First-principles data

crystal, space group, case, functional, remark, result
Nb2AsP, C2, "neutral As vacancy (site 2 of 2), 36-atom cell, from the pure elements", AM05, doubtful: it includes the strain energy of another functional's geometry, defect formation energy 4.04 eV
Ba3In2O5Se, P4/mmm, -, DFT (r2SCAN), -, lattice constant a 4.224 Å; lattice constant c 11.70 Å
Al3Ti4(0001) surface, "P6_3/m, no. 176", 9.0 Å thick film, DFT (r2SCAN), -, surface energy 1.88 J/m2
ZnHg2Cd3SbSe5, "P1, no. 1", middle pair, hybrid DFT (HSE06), doubtful: it includes the strain energy of another functional's geometry, interaction energy of the pair (negative for attraction) -0.730 eV
NbZrSe4, "P2/m, no. 10", "free-standing 2D crystal, 1-layer", DFT (r2SCAN), -, density of states within about 0.2 eV of the Fermi level 0.432 states/eV per atom
Zr2NbAg, P4/mmm, "(110) surface, 4.8 Å film", DFT (r2SCAN), -, density of states within about 0.2 eV of the Fermi level 1.190 states/eV per atom
WTa2Te6, "C2/m, no. 12", -, r2SCAN+D3(BJ), -, volume 26.4 Å³/atom
ordered Ta0.5Nb0.5W2Mo, "P-4m2, no. 115", "Zr-for-W substitution (site 1 of 3), 6.25% Zr doping", DFT (r2SCAN), -, lattice constant a 4.528 Å; lattice constant c 6.402 Å; mean distance from the doped site to its 8 nearest neighbours 2.823 Å; change in volume per atom 1.013 %
ordered LaIr2Sn1.5Ge0.5, "P-4m2, no. 115", -, TASK, -, density of states within about 0.4 eV of the Fermi level 0.460 states/eV per atom
AuPd14Sc, "P4/mmm, no. 123", "neutral Pd vacancy (site 2 of 5), calculated in a cell of 32 atoms", r2SCAN+SOC, -, density of states within about 0.4 eV of the Fermi level 1.205 states/eV per atom
ZnCd2Te3(100) surface, "C2, no. 5", 13.5 Å thick film, r2SCAN+D4, -, ionization energy 5.50 eV
Ag5Cu, -, "(010) film, about 8 Å thick ({11-20} on the underlying hexagonal axes)", DFT (PBEsol), -, density of states within about 0.2 eV of the Fermi level 0.290 states/eV per atom
AuAgPdCr, "Pmmm, no. 47", -, DFT (PBEsol), -, calculated band gap 0.00 eV
AlZn3Ca2, "Cm, no. 8", -, hybrid DFT (HSE06), doubtful: it includes the strain energy of another functional's geometry, energy of formation -0.28 eV/atom
bismuth disulfide, "C2/m, no. 12", "Sb-for-Bi substitution (site 1 of 2), on 1 of 12 sublattice sites", rVV10, -, substitution energy 0.28 eV
ordered GaP0.25As0.75, "P3m1, no. 156", "neutral antisite P on the Ga sublattice (site 6 of 8), 48-atom cell, chemical potentials of the pure elements", hybrid DFT (HSE06), doubtful: it includes the strain energy of another functional's geometry, defect formation energy 2.98 eV